Formula  Space group  Case  Method  Remark  Result
Al3 Os2  I4/mmm, #139  unsupported 0.66-nm-thick nanosheet with (110) faces, made, 3 atomic layers thick, [1-1-1] transport direction, T = 300 K  r2SCAN  not checked against measurements  ballistic conductance per unit width for a Fermi level shift of -0.2 eV 4.90 G₀/nm; ballistic conductance per unit width for a Fermi level shift of -0.1 eV 5.30 G₀/nm; ballistic conductance per unit width for a Fermi level shift of +0.1 eV 4.88 G₀/nm; ballistic conductance per unit width for a Fermi level shift of +0.2 eV 4.25 G₀/nm
Ta2N  P-3m1  free-standing 0.47 nm thick (01-11) film, 6 atomic layers, both faces Ta-terminated and cut 0.18 Å above the next N layer, 300 K, current along [2-1-10]  r2SCAN  not checked against measurements  ballistic conductance per unit width for a Fermi level shift of -0.2 eV 2.64 G₀/nm; ballistic conductance per unit width for a Fermi level shift of -0.1 eV 3.00 G₀/nm; ballistic conductance per unit width for a Fermi level shift of +0.1 eV 3.99 G₀/nm; ballistic conductance per unit width for a Fermi level shift of +0.2 eV 4.37 G₀/nm
Al1 Mo3  Pm-3n, #223  unsupported 1.18-nm-thick nanosheet with (100) faces, made, 9-atomic-layer slab, Al/Mo termination on both surfaces, T = 300 K, transport along the higher-conductivity in-plane <100> direction  PBEsol on rescaled r2SCAN geometries  not checked against measurements  ballistic Landauer conductance per width 12.4 G₀/nm; area-normalized ballistic conductance 0.820 ×10¹⁵ S/m²; ballistic conductance per unit area relative to bulk 1.47; CRTA conductivity divided by the bulk value at identical τ 1.33
Al3Sc  Pm-3m  free-standing 3.07 nm thick (111) film, 13 atomic layers, with 3.5 F atoms/nm² adsorbed in an ordered layer on the top face, 300 K, current along [10-1]  PBEsol on rescaled r2SCAN geometries  not checked against measurements  ballistic conductance per unit width for a Fermi level shift of -0.2 eV 15.3 G₀/nm; ballistic conductance per unit width for a Fermi level shift of -0.1 eV 14.2 G₀/nm; ballistic conductance per unit width for a Fermi level shift of +0.1 eV 14.7 G₀/nm; ballistic conductance per unit width for a Fermi level shift of +0.2 eV 14.3 G₀/nm
zirconium nitride  Fm-3m, #225  unsupported 2.29-nm-thick nanosheet with (100) faces, made, 10 atomic layers thick, [001] transport direction, T = 300 K  RPBE on rescaled r2SCAN geometries  not checked against measurements  ballistic conductance per unit width for a Fermi level shift of -0.2 eV 26.7 G₀/nm; ballistic conductance per unit width for a Fermi level shift of -0.1 eV 27.2 G₀/nm; ballistic conductance per unit width for a Fermi level shift of +0.1 eV 29.0 G₀/nm; ballistic conductance per unit width for a Fermi level shift of +0.2 eV 29.1 G₀/nm
Al1 Sc1  Pm-3m, #221  unsupported 0.49-nm-thick nanosheet with (111) faces, made, 5 atomic planes, both outermost planes Al, [10-1] transport at 300 K  r2SCAN  not checked against measurements; partly reconstructed from the ideal cut; magnetic here, unlike the bulk, perhaps spuriously; functionals differ widely on its moments  ballistic Landauer conductance per width 2.64 G₀/nm; area-normalized ballistic conductance 0.421 ×10¹⁵ S/m²; ballistic conductance per unit area relative to bulk 1.09; CRTA conductivity divided by the bulk value at identical τ 0.704; G↑/(G↑ + G↓) in the ballistic limit (↑ = majority spin) 45 %
niobium arsenide  I41md, #109  unsupported 1.13-nm-thick nanosheet with (112) faces, made, asymmetric slab of 10 atomic layers, ordered Cl adlayer of 3.2 atoms/nm² on the Nb-terminated top surface, T = 300 K, transport along [1-10]  r2SCAN  not checked against measurements; magnetic here, unlike the bulk, perhaps spuriously; functionals differ widely on its moments; very sensitive to the Fermi level  ballistic conductance per unit width for a Fermi level shift of -0.2 eV 1.71 G₀/nm; ballistic conductance per unit width for a Fermi level shift of -0.1 eV 0.981 G₀/nm; ballistic conductance per unit width for a Fermi level shift of +0.1 eV 1.65 G₀/nm; ballistic conductance per unit width for a Fermi level shift of +0.2 eV 2.91 G₀/nm
OsAl  Pm-3m  free-standing 2.33 nm thick (110) film, 11 atomic layers, 300 K, current along [1-10]  r2SCAN  not checked against measurements  ballistic Landauer conductance per width 28.4 G₀/nm; area-normalized ballistic conductance 0.944 ×10¹⁵ S/m²; ballistic conductance per unit area relative to bulk 0.695; CRTA conductivity divided by the bulk value at identical τ 0.529
Co  P63/mmc  free-standing 1.19 nm thick (0001) film, 6 atomic layers, with 9.6 F atoms/nm² adsorbed in an ordered layer on the top face, 300 K, current along [11-20]  r2SCAN on rescaled PBEsol geometries  not checked against measurements  ballistic Landauer conductance per width 12.6 G₀/nm; area-normalized ballistic conductance 0.812 ×10¹⁵ S/m²; ballistic conductance per unit area relative to bulk 0.765; CRTA conductivity divided by the bulk value at identical τ 0.751; G↑/(G↑ + G↓) in the ballistic limit (↑ = majority spin) 56 %
tantalum phosphide  I41md, #109  unsupported 0.57-nm-thick nanosheet with (001) faces, made, asymmetric slab of 4 atomic layers, ordered Cl adlayer (9 atoms/nm²) on the Ta-terminated top surface, 300 K, transport along the higher-conductivity in-plane <100> direction  PBEsol + non-self-consistent spin-orbit coupling on rescaled r2SCAN geometries  not checked against measurements  ballistic conductance per unit width for a Fermi level shift of -0.2 eV 5.71 G₀/nm; ballistic conductance per unit width for a Fermi level shift of -0.1 eV 5.58 G₀/nm; ballistic conductance per unit width for a Fermi level shift of +0.1 eV 5.72 G₀/nm; ballistic conductance per unit width for a Fermi level shift of +0.2 eV 4.68 G₀/nm
rhenium  P63/mmc, #194  unsupported 1.9-nm-thick nanosheet with (10-11) faces, made, 18 atomic layers, both surfaces Re-terminated and cleaved 0.35 Å above the next layer, T = 300 K, transport along [11-2-3]  PBEsol + non-self-consistent spin-orbit coupling on rescaled r2SCAN geometries  not checked against measurements  ballistic Landauer conductance per width 11.6 G₀/nm; area-normalized ballistic conductance 0.477 ×10¹⁵ S/m²; ballistic conductance per unit area relative to bulk 0.483; CRTA conductivity divided by the bulk value at identical τ 0.190
iridium  Fm-3m, #225  unsupported 3.95-nm-thick nanosheet with (110) faces, made, 29 atomic layers thick, [1-10] transport direction, T = 300 K  RPBE on rescaled r2SCAN geometries  not checked against measurements; a lower magnetic state may have been missed  ballistic Landauer conductance per width 80.3 G₀/nm; area-normalized ballistic conductance 1.56 ×10¹⁵ S/m²; ballistic conductance per unit area relative to bulk 0.783; CRTA conductivity divided by the bulk value at identical τ 0.639